| Formula | Space group | Case | Method | N(E) within ~0.4 eV of EF [states/eV per atom] |
|---|---|---|---|---|
| CuGaAl | F-43m | neutral Cu-on-Ga antisite (Cu(Ga)), 24-atom cell | r²SCAN+D4 | 0.278 |